When a neutral vacancy on the Sr sublattice (V<sub>Sr</sub>) in BaSrGe<sub>2</sub> (space group Pmc2<sub>1</sub>) (32-atom supercell, elemental reference states) is calculated with DFT-r2SCAN, the formation energy is 1.93 eV.